DFT results

Task: estimate the PBE result for ordered Hf0.5Zr0.5O2 [No. 65] (remark: doubtful: it includes the strain energy of another functional's geometry).
Answer: energy relative to the P-4m2 phase -11.94 meV per atom

Q: What does PBEsol give for M'-type yttrium tantalate?
A: The energy relative to the P-4m2 phase is -203.6 meV per atom.